DFT results

[r2SCAN+rVV10] P4/mbm Nb3B2(100) on Fm-3m TiN(100): work of interfacial separation = 2.54 J/m², minimum distance across the interface d_min = 2.19 angstrom, Φ(Nb₃B₂) − Φ(TiN) = 0.696 eV